Computed values

Compound & Case & Theory & Remark & Result \\
\hline
Pt$_{5}$Ga$_{3}$ deposited on InAs(110) & - & r2SCAN with HSE06 band edges & this method failed its lab check & E$_{c}$ − E$_{F}$ at the interface -0.41 eV; E$_{F}$ − E$_{v}$ at the interface 0.66 eV \\
β-silicon nitride-type Si$_{3}$N$_{4}$(0001)–Ag(001) interface & - & r2SCAN+rVV10 with HSE06 band edges & - & E$_{c}$ − E$_{F}$ at the interface 3.84 eV \\
S-for-As substitution at the Pd/GaAs interface, Pd(001) on GaAs(001) & 2D concentration of 1.56×10¹⁴ atoms per cm² & DFT-HSE06 & an idealized interface; the same calculation in r2SCAN failed its lab check on Si and Ge & n-type SBH 0.54 eV; hole barrier height 0.81 eV \\
Ca$_{5}$Ge$_{3}$ deposited on Si(110) & - & r2SCAN with HSE06 band edges & - & E$_{c}$ − E$_{F}$ at the interface 0.61 eV; E$_{F}$ − E$_{v}$ at the interface 0.51 eV \\